First-principles data

Al3AsGa3P5 (P3m1), (0001) plane strained biaxially by -0.5% | rSCAN | orientationally averaged effective hole mass (harmonic average): 0.367 m_e